Computed values

r2SCAN predicts that In2GaAlSb3P (Cm) has a mass density of 5.061 g cm⁻³, a mean nearest-neighbour (NN) spacing of 2.570 Å, a lattice parameter along the a axis of 14.52 Å, a unit-cell edge length b of 4.380 Å, a unit-cell parameter c of 7.564 Å and a conventional unit cell angle β of 99.81 degrees. r2SCAN+rVV10 predicts that Tl₃Sr₂BaS₃Cl₃ (Cm) has a mass density of 5.010 g cm⁻³, a mean nearest-neighbour (NN) spacing of 2.972 Å, a lattice parameter along the a axis of 7.488 Å, a unit-cell edge length b of 12.97 Å, a unit-cell parameter c of 8.097 Å and a conventional unit cell angle β of 108.0 degrees. r2SCAN gives B₄AsP₃ (P-43m) a mass density of 3.614 g cm⁻³, a mean nearest-neighbour (NN) spacing of 1.982 Å, a lattice parameter along the a axis of 4.595 Å, a mean separation ⟨d⟩ between phosphorus and its 4 closest neighbors of 1.973 Å and a mean separation ⟨d⟩ between arsenic and its 4 closest neighbors of 2.040 Å. In experiments on AuKO2 (Pmmm), the density is 7.06 g/cm³ (X-ray powder diffraction). r2SCAN gives AuKO₂ (Cmcm) a mass density of 5.841 g cm⁻³, a mean nearest-neighbour (NN) spacing of 2.176 Å, a lattice parameter along the a axis of 4.210 Å, a unit-cell edge length b of 12.02 Å, a unit-cell parameter c of 6.023 Å and a ⟨d⟩ from the K site to its 6 NNs of 2.769 Å. r2SCAN predicts that RhSrSb (P6₃/mmc) has a mass density of 6.491 g cm⁻³, a mean nearest-neighbour (NN) spacing of 2.870 Å, a lattice parameter along the a axis of 4.455 Å, a unit-cell parameter c of 9.296 Å and a ⟨d⟩ from the Rh site to its 3 NNs of 2.572 Å. r2SCAN gives In₂MgP₂ (R-3m) a mass density of 4.603 g cm⁻³, a mean nearest-neighbour (NN) spacing of 2.636 Å, a lattice parameter along the a axis of 3.934 Å, a unit-cell parameter c of 25.50 Å and a ⟨d⟩ from the Mg site to its 6 NNs of 2.764 Å. r2SCAN gives Si₆CSn₅ (C2) a mass density of 4.579 g cm⁻³, a mean nearest-neighbour (NN) spacing of 2.310 Å, a lattice parameter along the a axis of 12.70 Å, a unit-cell edge length b of 5.718 Å, a unit-cell parameter c of 8.132 Å and a conventional unit cell angle β of 108.0 degrees. r2SCAN gives W₆Nb (R-3m) a mass density of 17.57 g cm⁻³, a mean nearest-neighbour (NN) spacing of 2.737 Å, a lattice parameter along the a axis of 4.502 Å, a unit-cell parameter c of 19.32 Å and a ⟨d⟩ from the Nb site to its 8 NNs of 2.767 Å. As measured, CoSi (P213) has a density of 6.57 g/cm³. r2SCAN gives CoSi (P6₃/mmc) a mass density of 5.961 g cm⁻³, a mean nearest-neighbour (NN) spacing of 2.301 Å, a lattice parameter along the a axis of 3.351 Å, a unit-cell parameter c of 4.986 Å and a minimum pair distance r_min around Co sites of 2.301 Å. r2SCAN gives Hf8Ga2SiGe (P422) a mass density of 12.00 g cm⁻³, a mean nearest-neighbour (NN) spacing of 2.746 Å, a lattice parameter along the a axis of 6.636 Å, a unit-cell parameter c of 5.241 Å, a mean separation ⟨d⟩ between silicon and its 10 closest neighbors of 2.772 Å and a mean separation ⟨d⟩ between germanium and its 10 closest neighbors of 2.807 Å. r2SCAN predicts that Sr₂NH (P-3m1) has a mass density of 3.998 g cm⁻³, a mean nearest-neighbour (NN) spacing of 2.640 Å, a lattice parameter along the a axis of 3.728 Å, a unit-cell parameter c of 6.563 Å and a ⟨d⟩ from the Sr site to its 6 NNs of 2.714 Å. PBEsol predicts that NbSi₃CGe₃ (Amm2) has a mass density of 5.479 g cm⁻³, a mean nearest-neighbour (NN) spacing of 2.256 Å, a lattice parameter along the a axis of 2.930 Å, a unit-cell edge length b of 7.701 Å, a unit-cell parameter c of 10.93 Å and a ⟨d⟩ from the Nb site to its 4 NNs of 2.704 Å.